## SnPbMg2Se4 (space group Pmm2), Pb_Sn⁰, 32-atom simulation cell, with respect to the elemental phases
DFT (PBEsol) results
formation energy: -0.21 eV

## Ti2LaKO6 (space group Imm2), V_La⁰, 40-atom simulation cell, with respect to the elemental phases
r²SCAN+rVV10 results
formation energy: 12.79 eV

## Hg3Se2Te (space group Pmm2), V_Se⁰ (site 2 of 3), 24-atom simulation cell, with respect to the elemental phases
r2SCAN meta-GGA results
formation energy: 1.35 eV

## LiCa2RuO6 (space group P21/c), neutral Ca vacancy, 40-atom cell, from the pure elements
r2SCAN meta-GGA results
formation energy: 8.65 eV

## Zr2Zn3 (space group P4/mbm), neutral Zr vacancy, 30-atom cell, Zr-rich
optB88-vdW results
remark: doubtful: it includes the strain energy of another functional's geometry
formation energy: 2.97 eV

## Sc3Si5 (space group P31m), Si_Sc⁰, 24-atom cell, Sc-rich growth conditions
DFT (PBEsol) results
formation energy: 4.69 eV

## Cu2NiBa (space group R3m), Cu_Ni⁰, 32-atom simulation cell, with respect to the elemental phases
MACE-MPA-0 (machine-learned potential) results
formation energy: -0.01 eV

## Pd3La2Ge5 (space group C2/c), Ge_Pd⁰ (5-fold site), 40-atom simulation cell, with respect to the elemental phases
PET-MAD-S 1.6 (machine-learned potential) results
formation energy: 1.78 eV